DFT results

| compound | symmetry | theory | result |
|---|---|---|---|
| orthorhombic LiBaPuS3 | #63 | DFT-r2SCAN | closest Li–S contact distance 2.39 Å; closest Pu–S contact distance 2.78 Å; closest Ba–S contact distance 3.18 Å |
| orthorhombic La2Rh3Ir2B4 | #69 | DFT-r2SCAN | closest Rh–B contact distance 2.14 Å; closest Ir–B contact distance 2.19 Å; closest La–B contact distance 3.06 Å |
| tetragonal LaY2Sc2 | #127 | DFT-r2SCAN | closest Y–Sc contact distance 3.22 Å; closest La–Y contact distance 3.63 Å |
| monoclinic La4BiSb2Se | #10 | r2SCAN+rVV10 | closest La–Se contact distance 3.19 Å; closest La–Sb contact distance 3.20 Å; closest La–Bi contact distance 3.24 Å |